Calculated properties

Task: estimate the PBE result for W2ZrN3 [P3m1] (lattice parameters set to W2MoN3 values).
Answer: density of states N(E) averaged over approximately EF ± 0.4 eV 0.477 states/eV per atom